DFT results

With ωB97M-V/SMD//B3LYP-D4, we obtain for the third transition state in the aqueous cleavage of the In-O bond of In(OH)2(H2O)-OSi(OH)3 (a cluster model of a silicate of In) by H3PO4 (3 further explicit waters, etchant at 1 mol/L, a path on which the metal first binds the new group; at this point: In-O breaks) an In–O(leaving group) Wiberg bond index of 0.16, a net atomic charge of the indium centre from intrinsic atomic orbitals of 1.56 e and an IAO partial charge of the leaving oxygen atom of -0.90 e.

With ωB97M-V/SMD//B3LYP-D4, we obtain for the second TS in the aqueous In-O bond-breaking reaction between H$_{3}$PO$_{4}$ and the In(OH)$_{2}$(H$_{2}$O)-OIn(OH)$_{2}$(H$_{2}$O) cluster model of In$_{2}$O$_{3}$ (3 further explicit waters, etchant at 1 mol/L, a path on which the metal first binds the new group; at this point: In-O forms and H transfer) an In–O(leaving group) Wiberg bond index of 0.34, a net atomic charge of the indium centre from intrinsic atomic orbitals of 1.54 e, an IAO partial charge of the leaving oxygen atom of -0.90 e and a bond order (Wiberg) of the nascent In–O bond of 0.21.